DFT results

| Compound | Symmetry | System | Functional | γ_surf [J/m^2] |
|---|---|---|---|---|
| (SF6)(F2) | R-3, rhombohedral | (11-23) facet | r2SCAN+rVV10 | 0.09 |
| CuNbO3 | R3c, rhombohedral | (02-21) facet | DFT (r2SCAN) | 0.81 |
| TaWAu | P4/nmm, tetragonal | (001) facet | DFT-PBEsol | 1.87 |
| bismuth phosphate (BiPO4) | I41/amd, tetragonal | (100) facet | DFT (r2SCAN) | 0.45 |
| Cu3SeCl2 | Imm2 | (011) surface | DFT (r2SCAN) | 0.20 |
| rhodium diantimonide (RhSb2) | P21/c, monoclinic | (100) facet | r2SCAN+rVV10 | 1.15 |
| cadmium hydroxide (Cd(OH)2) | Cm, monoclinic | (100) facet | DFT (r2SCAN) | 0.68 |
| GdHg15Be4AsSe19 | P1 | (101) surface | r2SCAN+rVV10 | 0.40 |
| La5InSe4 | I4/m, tetragonal | (100) facet | r2SCAN+rVV10 | 0.91 |
| LaAuO | P4/nmm, tetragonal | (103) facet | DFT (r2SCAN) | 0.71 |
| Li2Ca11Mg21Ge2O36 | P3m1, trigonal | (10-11) facet | DFT (r2SCAN) | 1.53 |
| zirconium nickel tin (ZrNiSn) | P-62m, hexagonal | (20-21) facet, no spin | DFT (r2SCAN) | 1.48 |